First-principles data

Task: estimate the r²SCAN on HSE06 geometries result for Ti on Mg's site next to interstitial H in MgO [Fm-3m] (charge 0, spin 1/2, about Cs symmetry, nucleus: O with 5 Mg at 2.11 to 2.12 Å and 1 Ti at 2.18 Å, 2.18 Å from the atom with the most spin).
Answer: C_Q(¹⁷O) -0.65 MHz and spin density integrated over the atom's Voronoi cell 0.021 electrons